MgScIrPt (space group P4mm) / TM (remark: doubtful) / average Fermi velocity: 4.190 10⁵ m/s
NbMo4Si (space group #38), [001] axis strained uniaxially by +2% / HISS (remark: without LO-TO splitting) / highest Γ-point phonon frequency: 345 cm^-1
Na3PoF (space group Pm-3m) / HLE17 / calculated energy gap: 2.2 eV
Cs2Pt3Te4 (space group #69) / DFT (r2SCAN) / unit-cell parameter a: 7.035 Å / b-axis lattice constant: 12.19 Å / unit cell dimension c: 14.57 Å / density: 7.234 g/cc / ⟨dNN⟩: 2.941 Å
zinc-blende CdSe, under uniaxial strain of +2% in the [110] direction, other dimensions fixed / WC / energy relative to the unstrained structure: 2.645 meV/atom / uniaxial stress σ (positive in tension): 1.524 GPa
In4Sb3Bi (space group P-43m), +4.5% biaxial strain in the (001) plane, other dimensions held / MACE-MPA-0 (machine-learned potential) (remark: without LO-TO splitting) / highest Γ-point phonon frequency: 145 cm^-1
emplectite CuBiS2 / DFT-PBEsol (remark: without LO-TO splitting) / highest Γ-point phonon frequency: 324 cm^-1
PbNb2O6 (space group C2/m) / DFT-PBEsol (remark: without LO-TO splitting) / highest Γ-point phonon frequency: 817 cm^-1